Calculated properties

La2CF2 (P-3m1)
functional: HISS+SOC
calculated band-gap energy: 1.73 eV

SrSc₂O₄ (strontium scandium oxide) (Ama2), (010) biaxial strain, ε∥ = +1%, ε⊥ = 0
functional: DFT (LDA)
calculated band-gap energy: 3.42 eV

InAlGa₂Sb₄ (indium aluminum gallium antimonide) (Amm2)
functional: DFT-HSE06
calculated band-gap energy: 0.72 eV

Sr₃SSe₂ (P3̄m1), under uniaxial strain of +1% in the [11̄00] direction, other dimensions fixed
functional: DFT-PBEsol
calculated band-gap energy: 2.07 eV